formula	method	remark	E$_{form}$ (ref. CH$_{4}$(g), H$_{2}$O(g), H$_{2}$(g)) [eV]
CHCH(O)CHC/Ru(0001)	RPBE//rev-vdW-DF2	the same calculation in rev-vdW-DF2 missed its lab check	6.09